Simulation summary

HSE run on La6Sb3Se2S [C2/m, monoclinic], uniaxial strain ∥ [010]: +3% finished: atomic volume = 31.9 Å³/atom